First-principles data

With GGA-PBEsol, we obtain for Co2NiFe3 (C2/m, no. 12) a Voigt-Reuss-Hill Poisson ratio ν_VRH of 0.357, an isotropic aggregate VP of 5.824 km s⁻¹, a transverse sound velocity vt of the polycrystalline aggregate of 2.747 km s⁻¹ and a Debye characteristic temperature from elastic data of 414.7 K.
With r2SCAN meta-GGA, we obtain for PbVO2H (P4/mmm, no. 123) (remark: not the ground state) a ΔHf of -1.35 eV/atom.
Calculations on MgSc2GeO6 (P-3m1) (+0.8% biaxial strain in the (0001) plane) with r2SCAN meta-GGA yield a lowest Γ-point phonon frequency excluding acoustic modes (imaginary reported as negative) of 58.71 cm-1.
Calculations on Na2AlGaS4 (I-4, no. 82) with AM05 (remark: without LO-TO splitting) yield an ω_max(Γ) of 450 cm-1.
With HSE06 hybrid DFT, we obtain for RbCsZn2As2 (P-3m1, no. 164) a ΔHf of -0.52 eV/atom.
With PBEsol+DMFT, we obtain for TiAuZnSn (Pmmm, no. 47) a largest lasting magnetic moment of any d shell in the paramagnetic regime of 0.231 μ_B, a largest instantaneous d-shell magnetic moment of 1.725 μ_B and a ratio of the quasiparticle effective mass to the band mass of 1.232.
Calculations on LaPdSb (F-43m, no. 216) with r2SCAN meta-GGA yield a ΔHf of -1.26 eV/atom.
With PET-OMat-S (machine-learned potential), we obtain for Ni6SiSb (P4/mmm, no. 123) a volume per atom of 11.8 A^3/atom.
With MACE-MPA-0 (machine-learned potential), we obtain for NbRhGe (F-43m, no. 216) a ΔHf of -0.46 eV/atom.
Calculations on V3Pd6ZnCd2 (Cmmm, no. 65) with SevenNet-0 (machine-learned potential) (remark: doubtful: it relaxed to a cell whose proportions differ from the given one's by over 8%) yield a volume per atom of 15.6 A^3/atom.
Calculations on Si2Te3S (C2) with HSE06 hybrid DFT yield a calculated energy gap of 2.00 eV.
With CAM-B3LYP, we obtain for La2ScInO6 (R-3, no. 148) (in the La2AlInO6 lattice) (remark: without LO-TO splitting) an ω_max(Γ) of 798 cm-1.
Calculations on RuPdZnGa (Pmmm) with DFT-LDA yield a DOS within ~0.2 eV of EF of 0.391 states/eV per atom and a mean magnitude of the group velocity on the Fermi surface of 5.001 10⁵ m/s.
With r2SCAN meta-GGA, we obtain for Nb4Ru (R-3m, no. 166) a volume per atom of 17.0 A^3/atom.
With GGA-PBEsol, we obtain for RaSrPd2O6 (P3m1, no. 156) an orientationally averaged effective hole mass (harmonic average) of 2.885 m₀, a polycrystalline shear modulus in the Voigt-Reuss-Hill approximation of 17.22 GPa, a Young's modulus (Voigt–Reuss–Hill average) of 47.52 GPa, an ω_max(Γ) of the simulation cell of 611.9 cm-1 and a Voigt-Reuss-Hill Poisson ratio ν_VRH of 0.380.
With r2SCAN meta-GGA, we obtain for HfTiRuPtSb2 (Cc) (+2.4% uniaxial strain along [010]) an energy difference ΔE with respect to the unstrained lattice of 6.306 meV per atom and a tension-positive uniaxial stress of 4.201 GPa.